Calculations on La2NiRhSi4 (Amm2) with r²SCAN yield an electrons per atom (filled shells, Rh 4d) of 8.4, a band centre from the Fermi level (filled shells, Rh 4d) of -3.29 eV, an electrons per atom (filled shells, Si 3p) of 2.8 and a band centre from the Fermi level (filled shells, Si 3p) of -3.61 eV. With r²SCAN, we obtain for Zr3Pd4Zn4 (Immm) a plasma frequency of 4.12 eV, a rms Fermi velocity of 4.03 ×10⁵ m/s, a resistivity times mean free path of 12.9 ×10⁻¹⁶ Ω m², a lowest plasma frequency of 2.52 eV, a highest plasma frequency of 5.06 eV and a resistivity times mean free path along best axis of 8.79 ×10⁻¹⁶ Ω m². Calculations on KCmGeS₄ (P2₁) with r²SCAN+rVV10 yield an electrons per atom (filled shells, K 3p) of 6.0, a band centre from the valence band top (filled shells, K 3p) of -12.83 eV, an electrons per atom (filled shells, Cm 6d) of 1.8, an electrons per atom (filled shells, Cm 5f) of 7.1, a band centre from the valence band top (filled shells, Cm 5f) of -2.19 eV and an electrons per atom (filled shells, Ge 4s) of 1.1. Calculations on YPt₂GaGe (yttrium platinum gallium germanide) (P4/nmm) with r²SCAN (remark: elastically unstable) yield a density of 11.3 g/cm³. With r²SCAN, we obtain for SrCaZn (I4mm) a reflectance (450 nm) of 51 %, a reflectance (550 nm) of 75 %, a reflectance (633 nm) of 73 % and a reflectance (650 nm) of 73 %. With HSE, we obtain for RbPbCoCl₅ (rubidium lead cobalt chloride) (C2/c) a calculated least direct gap of 4.01 eV and a calculated band gap with spin-orbit coupling of 3.86 eV. With r²SCAN+rVV10, we obtain for HfSeS (P3m1) a distance to the next valence band of 0.00 eV. Calculations on Co₄PtGa₅ intermetallic (P4/mmm) with r²SCAN yield a calculated band gap with spin-orbit coupling of 0.00 eV.